Simulation summary

Formula; System; Theory; Remark; Result
freestanding (110)-oriented monoclinic ZrO2 (P21/c) thin film with a thickness of 8 cation layers; with 1 × (O replaced by 2 F) on each face per 39 Å² cell; r2SCAN+rVV10; not checked against measurements; "mean cation–anion bond length in cation layer 1 (numbered from the surface, average of the two faces) 2.085 angstrom; mean cation–anion bond length in cation layer 2 (numbered from the surface, average of the two faces) 2.143 angstrom; mean cation–anion bond length in cation layer 3 (numbered from the surface, average of the two faces) 2.136 angstrom; mean cation–anion bond length in cation layer 4 (numbered from the surface, average of the two faces) 2.143 angstrom"
vacuum-separated HfO2 (010) slab containing 6 cation planes and constructed from the non-centrosymmetric orthorhombic structure (space group Pca2_1); polar axis c, with 1 × (O added as a peroxide) on each face per 26 Å² cell; r2SCAN+rVV10; not checked against measurements; "mean cation–anion bond length in cation layer 1 (numbered from the surface, average of the two faces) 2.117 angstrom; mean cation–anion bond length in cation layer 2 (numbered from the surface, average of the two faces) 2.108 angstrom; mean cation–anion bond length in cation layer 3 (numbered from the surface, average of the two faces) 2.130 angstrom"
a free-standing (001) film of 6 cation layers cut from polar orthorhombic (Pca21) Hf0.5Zr0.5O2; polar axis c, Hf and Zr in alternate planes, with 2 × (O replaced by 2 F) on each face per 26 Å² cell, faces named by its polarization as cut; r2SCAN+rVV10; "not checked against measurements; the film left that phase as it relaxed, and what it became depends on the search"; "⟨d_bond⟩ in cation layer 1 from the P+ face 2.086 angstrom; ⟨d_bond⟩ in cation layer 2 from the P+ face 2.120 angstrom; ⟨d_bond⟩ in cation layer 3 from the P+ face 2.117 angstrom; ⟨d_bond⟩ in cation layer 4 from the P+ face 2.117 angstrom; ⟨d_bond⟩ in cation layer 5 from the P+ face 2.120 angstrom; ⟨d_bond⟩ in cation layer 6 from the P+ face 2.086 angstrom"